Computed values

WC in P-6m2, WC-type structure, in uniaxial strain normal to (10-10), lateral lattice held / r²SCAN / in-plane normal stress component parallel to [-12-10] at the stress maximum (positive if tensile) 21.9 GPa / in-plane normal stress σ ⊥ [-12-10] at σ_max (+ for tension) 16.6 GPa / shortest W–C bond length at peak stress among bonds present in the unstrained crystal 2.24 Å / maximum W–C bond length at peak stress (bonds as defined in the unstrained crystal) 2.55 Å